Calculated properties

Within DFT-r2SCAN, Al4Pt4NiCoTi2 (Cm) is found to have an enthalpy of formation of -0.78 eV per atom.
Within DFT-PBEsol, neutral Li at an interstitial site in defect wurtzite HC2N3 (72-atom cell) is found to have a largest displacement of a host atom of 0.811 angstrom.
double perovskite strontium yttrium tantalate(010) surface (8.8 Å film) was studied in DFT-PBEsol, where its electron affinity equals 2.15 eV.
The (100) surface of BaPd2P4 (I4/mmm) (6.8 Å film) was studied in rVV10, where its density of states within about 0.2 eV of the Fermi energy equals 0.230 states/eV per atom.
Within DFT-HSE06, the (010) surface of Mg2GaGe (P21/m) (6.0 Å film) is found to have a calculated E_g of 0.00 eV.
Within DFT-HSE06, Ca at the Pd position in delafossite CoPdO2 (R-3m) (1 in 7) is found to have a substitutional energy of -2.49 eV.
Within HISS, neutral antisite Ta on the W sublattice (site 2 of 2) in W4TaN5 (P-6m2) (40-atom cell) is found to have a density of states within about 0.4 eV of the Fermi energy of 0.352 states/eV per atom.
Within HISS, GaIrYLa (Amm2) is found to have a calculated E_g of 0.00 eV.
Within DFT-PBEsol, Li at the Zn position in BiZn2Y5 (I4/mcm) (1 in 8) is found to have a substitutional energy of 1.27 eV.
A 2D slab of Pt2S3Se (C2/m) (2 layers) was studied in OFR2, where its electron effective mass m* equals 0.50 m_0.
Sn4ZnRh2(10-11) surface (R-3m) (3.7 Å film) was studied in HSE12s, where its work function equals 4.35 eV.
Within HSE12, a neutral B interstitial in PtPd8 (I4/mmm) (27-atom cell) is found to have a density of states within about 0.4 eV of the Fermi energy of 0.982 states/eV per atom.
The (100) surface of Pb4SnTe5 (Immm) (6.8 Å film) was studied in DFT-HSE06, where its electron affinity equals 4.33 eV.
Within DFT-r2SCAN, a neutral O vacancy (site 1 of 4) in BiK3O4 (P-1) (32-atom cell, from the pure elements) is found to have a defect formation energy of 1.57 eV.
U2Cu2As3O (P4/nmm) was studied in DFT-r2SCAN, where its density of states within about 0.4 eV of the Fermi energy equals 0.694 states/eV per atom, its spin polarisation near the Fermi level equals 84.70 % and its maximum atom-resolved spin moment equals 2.244 μB.
Within HISS, AgScF4(010) surface (P21/c) (7.8 Å film) is found to have a calculated E_g of 5.16 eV.